## amorphous phase of In-Ga-Zn-O with 3:1:1 cation stoichiometry, O atom (bonded to 2 In and 1 Zn; 2.70 Å from the defect) at an O vacancy (charge +2; the missing O was bonded to 2 In and 2 Zn; nearest metals In at 2.2 Å, In at 2.3 Å, Zn at 2.4 Å, Zn at 2.8 Å and Zn at 3.0 Å)
HSE06 on r2SCAN geometries results
remark: such values missed their lab check; a learned potential made the glass
¹⁷O quadrupole coupling constant (C_Q): -3.36 MHz

## InGaZnO4 (amorphous, low density, 5.24 g/cm³), O atom (bonded to 2 In and 1 Ga at 1.85 to 2.13 Å) (the lower in coupling of 2 such), pristine, quenched model 8
r2SCAN with semicore states results
remark: such values missed their lab check; a learned potential made the glass
¹⁷O quadrupole coupling constant (C_Q): 3.16 MHz

## In2O3 with an amorphous structure, O atom (bonded to 4 In; 2.89 Å from the defect) at an O vacancy (charge 0; the missing O was bonded to 4 In; nearest metals In at 1.6 Å, In at 1.8 Å, In at 2.4 Å, In at 2.5 Å and In at 3.7 Å)
LAK on r2SCAN geometries results
remark: such values missed their lab check; a learned potential made the glass
¹⁷O quadrupole coupling constant (C_Q): 2.96 MHz

## amorphous In-Ga-Zn oxide (In:Ga:Zn = 2:1:1), O atom (bonded to 3 In and 1 Zn; 3.15 Å from the defect) at an O vacancy (charge +2; the missing O was bonded to 1 In and 2 Ga; nearest metals In at 2.1 Å, Ga at 2.6 Å, Ga at 2.7 Å, Zn at 3.2 Å and In at 3.3 Å)
LAK on r2SCAN geometries results
remark: such values missed their lab check; a learned potential made the glass; the sign means little, as η is near 1
¹⁷O quadrupole coupling constant (C_Q): -2.82 MHz

## amorphous phase of In-Ga-Zn-O with 2:1:2 cation stoichiometry, O atom (bonded to 2 In and 1 Ga; 2.54 Å from the defect) at interstitial H (charge -1; as H on metal; nearest metals Ga at 1.7 Å, In at 1.9 Å, In at 3.0 Å, Ga at 3.0 Å and In at 3.2 Å)
HSE06 on r2SCAN geometries results
remark: such values missed their lab check; a learned potential made the glass; usually not the lowest form at this charge
¹⁷O quadrupole coupling constant (C_Q): 3.99 MHz

## amorphous phase of In-Ga-Zn-O with 1:3:6 cation stoichiometry, O atom (bonded to 1 In and 3 Zn; 3.90 Å from the defect) at interstitial H (charge -1; as a hydroxyl; nearest metals Ga at 2.4 Å, Zn at 2.6 Å, In at 2.7 Å, In at 2.7 Å and Zn at 3.0 Å)
r2SCAN meta-GGA results
remark: such values missed their lab check; a learned potential made the glass; metals trap two of the electrons, and in HSE06 such forms are almost never as stable as charge +1
¹⁷O quadrupole coupling constant (C_Q): 1.37 MHz
EFG tensor asymmetry: 0.78

## amorphous oxide of In and Zn in the atomic ratio 1:1, O atom (bonded to 4 In at 2.06 to 2.28 Å), pristine, quenched model 2
LAK on r2SCAN geometries results
remark: such values missed their lab check; a learned potential made the glass
¹⁷O quadrupole coupling constant (C_Q): 1.41 MHz

## amorphous oxide of Ga and Zn in the atomic ratio 5:1, O atom (neighbours Ga at 1.82 Å (which has 4 O), Ga at 1.87 Å (4 O), Zn at 1.93 Å (4 O); 3.18 Å from the defect) at an O vacancy holding two H (charge 0; as two H on metals; the missing O was bonded to 3 Ga; nearest metals Ga at 1.6 Å, Ga at 2.0 Å, Ga at 2.1 Å, Ga at 3.5 Å and Ga at 3.5 Å)
LAK on r2SCAN geometries results
remark: such values missed their lab check; a learned potential made the glass
¹⁷O quadrupole coupling constant (C_Q): 5.52 MHz
EFG tensor asymmetry: 0.31

## amorphous oxide of In and Ga in the atomic ratio 1:1, O atom (bonded to 1 In and 2 Ga; 2.84 Å from the defect) at an O vacancy holding one H (charge -1; as H on metal; the missing O was bonded to 3 In; nearest metals In at 1.7 Å, In at 1.9 Å, In at 2.4 Å, Ga at 3.4 Å and In at 3.4 Å)
HSE06 on r2SCAN geometries results
remark: such values missed their lab check; a learned potential made the glass; metals trap two of the electrons, and in HSE06 such forms are almost never as stable as charge +1
¹⁷O quadrupole coupling constant (C_Q): 5.98 MHz

## amorphous phase of In-Ga-Zn-O with 4:1:1 cation stoichiometry, O atom (bonded to 4 In; 2.76 Å from the defect) at an O vacancy holding two H (charge 0; as two H on metals; the missing O was bonded to 4 In; nearest metals In at 2.2 Å, In at 2.2 Å, In at 2.2 Å, In at 2.3 Å and In at 3.7 Å)
HSE06 on r2SCAN geometries results
remark: such values missed their lab check; a learned potential made the glass; includes a lasting rearrangement of the glass
¹⁷O quadrupole coupling constant (C_Q): -2.91 MHz

## amorphous In-Zn oxide (In:Zn = 5:1), O atom (bonded to 3 In and 1 Zn; 3.88 Å from the defect) at an O vacancy holding one H (charge +1; as H on metal; the missing O was bonded to 4 In; nearest metals In at 2.2 Å, In at 2.3 Å, In at 2.5 Å, In at 2.7 Å and Zn at 2.9 Å)
r2SCAN meta-GGA results
remark: such values missed their lab check; a learned potential made the glass; the sign means little, as η is near 1
¹⁷O quadrupole coupling constant (C_Q): 2.52 MHz
EFG tensor asymmetry: 0.97